HSE06 hybrid DFT predicts that Al on C's site next to interstitial C in C in Fd-3m (in its lowest form at each charge) (remark: the spin is unsure) has a defect level E(0/-1) − Ev, hydrostatic strain with ΔV/V₀ = -1.5% of 2.600 eV, a defect level E(0/-1) − Ev, hydrostatic strain with ΔV/V₀ = +1.5% of 2.461 eV, a charge transition level ε(0/-1) relative to the VBM at -2% biaxial strain in the (001) plane, most favorable defect orientation of 2.326 eV, a charge transition level ε(0/-1) relative to the VBM at +2% biaxial strain in the (001) plane, most favorable defect orientation of 2.265 eV, a (0/-1) charge transition level above the VBM at -1% strain under uniaxial stress along [110], most favorable defect orientation of 2.496 eV and a (0/-1) charge transition level above the VBM at +1% strain under uniaxial stress along [110], most favorable defect orientation of 2.441 eV.
HSE06 hybrid DFT predicts that a Sc–F defect pair (Sc_Si–Fᵢ) in 4H-SiC (lowest-energy configuration for each charge state) (remark: not checked against measurements) has a defect level E(+1/0) − Ev, hydrostatic strain with ΔV/V₀ = -1.5% of 0.486 eV, a defect level E(+1/0) − Ev, hydrostatic strain with ΔV/V₀ = +1.5% of 0.440 eV, an ε(+1/0) − E_VBM at -2% biaxial (001) strain of 0.443 eV, an ε(+1/0) − E_VBM at +2% biaxial (001) strain of 0.339 eV, a (+1/0) charge transition level above the VBM at -1% strain under uniaxial stress along [100], most favorable defect orientation of 0.413 eV and a (+1/0) charge transition level above the VBM at +1% strain under uniaxial stress along [100], most favorable defect orientation of 0.424 eV.
HSE06 hybrid DFT gives a Ca–Si defect pair (Ca_Al–Si_Al) in corundum (Al₂O₃) (lowest-energy configuration for each charge state) (remark: the supercell may bias an open shell's anisotropy; not checked against measurements) a defect level E(+1/0) − Ev, hydrostatic strain with ΔV/V₀ = -1.5% of 0.694 eV, a defect level E(+1/0) − Ev, hydrostatic strain with ΔV/V₀ = +1.5% of 0.726 eV, an ε(+1/0) − E_VBM at -2% biaxial (001) strain of 0.706 eV, an ε(+1/0) − E_VBM at +2% biaxial (001) strain of 0.514 eV, a (+1/0) charge transition level above the VBM at -1% strain under uniaxial stress along [100], most favorable defect orientation of 0.728 eV and a (+1/0) charge transition level above the VBM at +1% strain under uniaxial stress along [100], most favorable defect orientation of 0.703 eV.
HSE06 hybrid DFT predicts that an Al–Si defect pair (Al_Si–Si_N) in beta-Si₃N₄ (lowest-energy configuration for each charge state) (remark: the pair may not be bound; not checked against measurements) has a defect level E(+2/0) − Ev, hydrostatic strain with ΔV/V₀ = -1.5% of 1.946 eV, a defect level E(+2/0) − Ev, hydrostatic strain with ΔV/V₀ = +1.5% of 1.717 eV, an ε(+2/0) − E_VBM at -2% biaxial (001) strain of 2.173 eV, an ε(+2/0) − E_VBM at +2% biaxial (001) strain of 1.499 eV, a (+2/0) charge transition level above the VBM at -1% strain under uniaxial stress along [100], most favorable defect orientation of 1.958 eV and a (+2/0) charge transition level above the VBM at +1% strain under uniaxial stress along [100], most favorable defect orientation of 1.832 eV.